DFT results

| crystal | space group | method | bulk modulus [GPa] |
|---|---|---|---|
| Cs2Th2Se5 | Cmc21 | r²SCAN+rVV10 | 28 |
| lithium niobium oxide (Li2Nb3O6) | P-31m | r²SCAN | 116 |
| PbSnP4N8 | R3m | r²SCAN+rVV10 | 88 |
| SrNdScGeO6 | Pc | r²SCAN | 180 |
| cadmium aluminum sulfide (Cd5Al4S11) | C2 | r²SCAN+rVV10 | 49 |
| ZnBe4Se5 | Cmc21 | r²SCAN+rVV10 | 78 |
| intermetallic Cs5La2Th10Ga30 | P6/mmm | r²SCAN+rVV10 | 23 |
| Cd4Te2SeS | I-42m | r²SCAN+rVV10 | 50 |
| Re2O7 | P21/c | r²SCAN | 15 |
| intermetallic MgPd2Pb | I4/mmm | r²SCAN | 106 |
| KCdP | P63/mmc | r²SCAN | 33 |
| scandium titanium oxide (Sc2TiO5) | Pnma | r²SCAN | 181 |
| cesium zirconium selenide (CsZr6Se8) | P-3 | r²SCAN | 68 |
| Tl3PO4 | P63 | r²SCAN+rVV10 | 19 |
| Ti8CdB14Sb | Pmn21 | r²SCAN | 201 |
| In32GeBi30Te | P-43m | r²SCAN+rVV10 | 39 |
| scandium hafnium platinum germanide (ScHf3Pt4Ge4) | P-43m | r²SCAN | 153 |
| lithium scandium hafnium sulfide (LiScHf2S6) | P-31m | r²SCAN | 36 |
| Li4Sr3Si2N6 | Cm | r²SCAN | 75 |
| copper oxide (CuO2) | Pbca | r²SCAN+U+rVV10 | 128 |
| tin molybdenum oxide (SnMo2O8) | P-31c | r²SCAN+rVV10 | 36 |
| Zr8TiNbZn2Sb4 | I-42m | r²SCAN | 125 |
| Li7CuSi4O12 | P1 | r²SCAN | 81 |
| LiWMoAl2B2 | Cmcm | r²SCAN | 154 |
| intermetallic LiCuAl | Imma | r²SCAN | 72 |
| indium hafnium sulfide (InHf4S8) | R-3m | r²SCAN | 29 |
| La2GaAl3 | P-6m2 | r²SCAN | 66 |
| Hf5Ge2Si3O20 | I-4 | r²SCAN | 230 |
| RbKHf4Sb4ON | P2/m | r²SCAN | 57 |
| lithium barium arsenide (LiBaAs) | P63/mmc | r²SCAN | 38 |
| copper telluride (CuTe) | P3m1 | r²SCAN+D4 | 42 |
| actinium iridium carbide (Ac3IrC4) | C2/m | r²SCAN+rVV10 | 93 |